Simulation summary

| Crystal | Symmetry | Theory | Result |
|---|---|---|---|
| K2PdO2 | Immm | DFT-r2SCAN | K0 64 GPa |
| C12H11CuIN3S2 | P-1 | r²SCAN+rVV10 shifted to the HSE06 gap | zero-frequency electronic refractive index 1.86; ion-clamped dielectric constant 3.45; refractive index n (λ = 589 nm) 1.93; long-wavelength birefringence 0.170; birefringence (λ = 589 nm) 0.201; Abbe number 12 |
| BaRh2Ga2 | I4/mmm | DFT-r2SCAN | 5p orbital population per Ba atom (occupied states) 5.9; EF-referenced center of mass of the occupied Ba 5p partial DOS -13.41 eV; 4d orbital population per Rh atom (occupied states) 8.5; EF-referenced center of mass of the occupied Rh 4d partial DOS -2.35 eV; 4s orbital population per Ga atom (occupied states) 1.3; EF-referenced center of mass of the occupied Ga 4s partial DOS -6.59 eV |
| LaV2Al20 | Fd-3m | DFT-r2SCAN | rigidity modulus 67.3 GPa; Young's modulus of elasticity 164 GPa; lateral contraction ratio ν 0.22; ρ_calc 3.41 g/cm^3; bulk modulus under hydrostatic loading 98.1 GPa; A^U 0.03 |
| Ti2TaSb | Ama2 | DFT-r2SCAN | saturation magnetisation μ_0M_s 0.27 T; electron spin polarisation at εF -33 % |
| C10H16N4Se3 | P21 | r²SCAN+rVV10 | density-of-states mass of conduction electrons 3.4 m_0; NC (300 K) 1.6e+20 cm^-3; energy separation between the two lowest conduction bands 0.00 eV; hole effective mass 6.8 m_0; hole density-of-states effective mass 6.1 m_0; NV (300 K) 3.8e+20 cm^-3 |
| Ca2PbCoCl8 | P2/m | r²SCAN+U+rVV10 shifted to the HSE06 gap | photon energy hν at the 1 per micron onset of direct absorption 3.98 eV; calculated absorption onset energy minus bandgap 0.11 eV; photon energy hν at the 10 per micron onset of direct absorption 5.70 eV; direct-transition absorption coefficient α(589 nm) 0.00 per μm; ideal solar cell efficiency for a 0.5 μm thick absorber with direct absorption only 0.1 % |
| SrPtAl4 | Cmcm | DFT-r2SCAN | Sr 4d contribution to N(EF) in states per eV per Sr atom 0.32; Pt 5d contribution to N(EF) in states per eV per Pt atom 0.12; Al 3p contribution to N(EF) in states per eV per Al atom 0.24 |
| Pd3AuGa | P-1 | DFT-r2SCAN | 4d orbital population per Pd atom (occupied states) 9.4; EF-referenced center of mass of the occupied Pd 4d partial DOS -2.67 eV; 5d orbital population per Au atom (occupied states) 9.7; EF-referenced center of mass of the occupied Au 5d partial DOS -4.34 eV; 4s orbital population per Ga atom (occupied states) 1.2; EF-referenced center of mass of the occupied Ga 4s partial DOS -7.13 eV |
| Y3Pd3Al | Cmcm | DFT-r2SCAN | interband part of Im ε(ω) at a photon energy of 3 eV 6.2; interband part of Im ε(ω) at a photon energy of 5 eV 6.1 |
| Mg5Cu4 | C2/m | DFT-r2SCAN | plasma frequency 6.87 eV; rms Fermi velocity ⟨v_F²⟩^(1/2) 10.6 ×10⁵ m/s; figure of merit ρ0λ 11.6 ×10⁻¹⁶ Ω m²; ħω_p,min 6.50 eV; ωp,max 7.38 eV; product of bulk resistivity and mean free path (ρ0λ) along the optimal axis 10.1 ×10⁻¹⁶ Ω m² |
| BaLa2Mn3O9 | P-3c1 | r²SCAN+U | 3d orbital population per Mn atom (occupied states) 4.9; EF-referenced center of mass of the occupied Mn 3d partial DOS -4.41 eV; 2p orbital population per O atom (occupied states) 5.0; EF-referenced center of mass of the occupied O 2p partial DOS -3.62 eV |
| Sr4CoIr3O12 | P-1 | r²SCAN+U | magnetic moment on the cobalt atom 2.66 μB |
| Sr2Co2O5 | Cm | r²SCAN+U | C46 0.3 GPa |
| hexagonal close-packed europium | - | DFT-r2SCAN | plasma frequency 1.62 eV; rms Fermi velocity ⟨v_F²⟩^(1/2) 1.76 ×10⁵ m/s; figure of merit ρ0λ 38.3 ×10⁻¹⁶ Ω m²; ħω_p,min 1.28 eV; ωp,max 1.76 eV; product of bulk resistivity and mean free path (ρ0λ) along the optimal axis 35.3 ×10⁻¹⁶ Ω m² |
| Ca2PtAu | P21/m | DFT-r2SCAN | worst-axis ρ0λ 31.4 ×10⁻¹⁶ Ω m² |
| C18H20N2O4S2 | P-1 | r²SCAN+rVV10 | C11 22.5 GPa; C12 15.5 GPa; C13 9.3 GPa; C22 45.9 GPa; C23 17.7 GPa; C33 20.0 GPa |
| Ba2LaPaO6 | P2_1/c | r²SCAN shifted to the HSE06 gap | photon energy hν at the 1 per micron onset of direct absorption 6.10 eV; calculated absorption onset energy minus bandgap 0.80 eV; photon energy hν at the 10 per micron onset of direct absorption 6.43 eV; direct-transition absorption coefficient α(589 nm) 0.00 per μm; ideal solar cell efficiency for a 0.5 μm thick absorber with direct absorption only 0.0 % |
| TbYCF2 | P3m1 | DFT-r2SCAN | volume 15 A^3/atom |
| Ba2YInO5 | Cmc2_1 | DFT-r2SCAN | 5p orbital population per In atom (occupied states) 0.8; normalized first moment of the occupied In 5p projected density of states about the VBM -2.51 eV; 2p orbital population per O atom (occupied states) 5.1; normalized first moment of the occupied O 2p projected density of states about the VBM -1.23 eV |
| LaPtZn2Si | Imm2 | DFT-r2SCAN | interband part of Im ε(ω) at a photon energy of 3 eV 10; interband part of Im ε(ω) at a photon energy of 5 eV 9.8 |
| BaScF6 | R-3m | DFT-r2SCAN | magnetic Curie temperature 91 K; mean-field transition temperature TMF 175 K; TCW 175 K; magnon bandwidth 1040 meV |
| KTlAl2I8 | R-3 | r²SCAN+rVV10 | electric field gradient Vzz at K -0.49 ×10²¹ V/m²; asymmetry parameter η of the K EFG tensor 0.00; K quadrupolar coupling magnitude 0.718 MHz; maximum potassium nuclear quadrupole resonance (NQR) frequency 0.359 MHz; electric field gradient Vzz at Tl -0.29 ×10²¹ V/m²; asymmetry parameter η of the Tl EFG tensor 0.00 |
| Y2CoIrZn | Imm2 | DFT-r2SCAN | rigidity modulus 37.7 GPa; Young's modulus of elasticity 101 GPa; lateral contraction ratio ν 0.34; ρ_calc 8.49 g/cm^3; bulk modulus under hydrostatic loading 102 GPa; A^U 0.35 |